Compound	Space group	Case	Theory	Bulk modulus [GPa]
NiAs-type NbS	-	atoms initially in the NiAs-type arrangement	DFT-LDA	209
GaIn5P5Sb	Pmm2, #25	-	MACE-MPA-0 (machine-learned potential)	62